DFT results

- Mo$_{2}$Ta$_{2}$Nb$_{3}$ (space group R$\bar{3}$m, #166): PBEsol density of states within about 0.2 eV of the Fermi level 0.946 states/eV per atom, shear modulus (Hill average) 55.35 GPa, Young's modulus (Hill average) 152.9 GPa, elastic constant C11 276.0 GPa, elastic constant C12 187.8 GPa, elastic constant C13 174.4 GPa
- HgPb$_{4}$Te$_{5}$ (space group I4/mmm, #139): TM (remark: doubtful: the average over energy may be far from the value at the Fermi level itself, and can even change the other way) density of states within about 0.2 eV of the Fermi level 0.162 states/eV per atom
- Rh$_{2}$Mn$_{2}$Ba$_{2}$As$_{3}$P (space group C2, #5), external pressure of 1.5 GPa: r²SCAN density of states within about 0.2 eV of the Fermi level 0.544 states/eV per atom
- TiWSeS$_{3}$, 2D slab: HSE12s density of states within about 0.2 eV of the Fermi level 0.295 states/eV per atom
- RuWO5 (space group Amm2): WC density of states within about 0.2 eV of the Fermi level 0.249 states/eV per atom
- NiCu$_{4}$Pt$_{2}$Rh (space group I4/mmm, #139), under biaxial strain of -1.5% in the (001) plane, other dimensions fixed: r²SCAN density of states within about 0.2 eV of the Fermi level 1.226 states/eV per atom, energy relative to the unstrained cell 8.276 meV/atom, mean in-plane stress, positive in tension -7.373 GPa
- LaCoO3 (space group Imma), at 3 GPa: WC density of states within about 0.2 eV of the Fermi level 0.735 states/eV per atom, spin polarisation near the Fermi level -66.60 %, largest spin moment on one atom 1.036 μB
- B19 MoRh (space group Pmma), -1.2% uniaxial strain along [100]: WC density of states within about 0.2 eV of the Fermi level 0.812 states/eV per atom, mean Fermi velocity 4.922 10⁵ m/s